Compound; Symmetry; Theory; Remark; top zone-centre optical mode [cm⁻¹]
RuNi3Cu2; P3m1, trigonal; r²SCAN; "doubtful; without LO-TO splitting"; 281
Pd2AuSi4; R-3m, rhombohedral; PET-OMAD-S (machine-learned potential); without LO-TO splitting; 334
NbAu; Cmme, orthorhombic; SevenNet-l3i5 (machine-learned potential); "doubtful: it relaxed to a cell whose proportions differ from the given one's by over 8%; without LO-TO splitting"; 195
CsRhSe2; R3m, rhombohedral; GGA-PBEsol; without LO-TO splitting; 232
Sr2CaAu2; P4/mbm, tetragonal; MACE-MPA-0 (machine-learned potential); without LO-TO splitting; 134
ZrNb4Mn5; P4/mmm, tetragonal; GGA-PBEsol; without LO-TO splitting; 301
Ca4Mg3; R-3, rhombohedral; MEAM (force field); without LO-TO splitting; 235
HfZrO; P3m1, trigonal; GGA-PBEsol; without LO-TO splitting; 416